Simulation summary

Formula; Symmetry; System; Method; Remark; Result
Zr₅CSb₃; P6₃/mcm; -; PBEsol + SOC; -; "plasma frequency along the a axis 1.8 eV; ω_p (E ∥ c) 2.7 eV"
Ta₂Ni₃Se₈; Pbam; -; r²SCAN; -; low-frequency dielectric constant 16
SrCdGe; Pnma; -; r2SCAN + SOC; The undoped crystal's own electrons and holes change the coefficient by 10 μV/K or more up to 10²⁰ per cm³ at 300 K, up to 10²⁰ at 600 K and up to 10²¹ at 900 K, and the second set's often at heavier doping and lower temperature too. Those values, of which some even have their sign reversed, hang on the overlap, and on giving electrons and holes the same relaxation time. r2SCAN can close a real gap. HSE06 gives these bands no gap; "undoped electrical conductivity over relaxation time along the a axis at 300 K 13 ×10¹⁸ per Ω m s; undoped electrical conductivity over relaxation time along the a axis at 600 K 15 ×10¹⁸ per Ω m s; undoped electrical conductivity over relaxation time along the a axis at 900 K 18 ×10¹⁸ per Ω m s; intrinsic σ/τ along b at 300 K 21 ×10¹⁸ per Ω m s; intrinsic σ/τ along b at 600 K 26 ×10¹⁸ per Ω m s; intrinsic σ/τ along b at 900 K 33 ×10¹⁸ per Ω m s"
ZnTa₂O₆; P321; -; r²SCAN; -; "stiffness coefficient c11 331 GPa; stiffness coefficient c12 152 GPa; stiffness coefficient c13 165 GPa; stiffness coefficient c33 346 GPa; stiffness coefficient c44 125 GPa; stiffness coefficient c14 4.1 GPa"
K2SiO2(NH2)2; P21/c; -; r²SCAN; -; highest polar longitudinal optical phonon frequency 3517 cm-1
ordered Ta₀.₈Nb₀.₂; I4/m; -; r²SCAN; -; "Drude plasma energy 7.8 eV; rms Fermi velocity 0.58 ×10⁶ m/s; ħω_ln 13 meV; α²F(ω)/ω-weighted RMS phonon energy 14 meV; λ⟨(ħω)²⟩ 230 meV²; phonon energy ħω where cumulative λ(ω) reaches λ/2 13 meV"
ZnBeTe₂; Pna2₁; -; r2SCAN+rVV10 and r2SCAN; -; "stiffness coefficient c44 26.8 GPa; stiffness coefficient c55 26.5 GPa; stiffness coefficient c66 32.8 GPa"
Pd₃P₂Se₆S₂; P3̄m1; at 600 K; r2SCAN+rVV10; -; "phonon frequency below which 50% of the heat is carried for a grain size of 100 nm 29 cm-1; phonon frequency below which 90% of the heat is carried for a grain size of 100 nm 96 cm-1"
Rb2PbThSe4; P2/m; -; r2SCAN+rVV10; without LO-TO splitting; highest Γ-point phonon frequency 172 cm-1
Mg₂Ga₂Te₅; P3̄m1; -; r2SCAN+rVV10; -; "ω_max 272 cm-1; mean phonon frequency 133 cm-1; Debye temperature from the mean phonon frequency 256 K; max. phononic bandgap width 12 cm-1; zero-point vibrational energy (ZPVE) 24.8 meV/atom; gravimetric heat capacity at constant volume (298 K) 0.260 kJ/(kg K)"
Ca₂YW₂O₈(AsO₄); I4₁/a; at 300 K; r²SCAN; -; "100 × F_cubic/F_harmonic at classical thermal displacements 14; percent 4-phonon contribution to τ⁻¹ of heat-carrying phonons 8; coherences' conductivity κ_C as a percentage of total lattice thermal conductivity 22"
Cs₂Nb₃O₅Cl₇; C2/c; -; r2SCAN+rVV10; -; "average second-order on-site IFC of Cs atoms 32 N/m; average second-order on-site IFC of Nb atoms 462 N/m; average second-order on-site IFC of O atoms 227 N/m; average second-order on-site IFC of Cl atoms 77 N/m"